Task: estimate the r2SCAN result for F at the Σ13 (510)[001] symmetric tilt grain boundary in bcc Mo (most stable interstitial site, one solute atom per 0.76 nm²) (remark: this method missed its lab check).
Answer: segregation energy from a substitutional site in bulk Mo (negative if bound) -2.95 eV